Simulation summary

AlBN$_{2}$ in R3m was studied in r²SCAN (remark: without LO-TO splitting), where its top zone-centre optical mode equals 1025 cm^-1.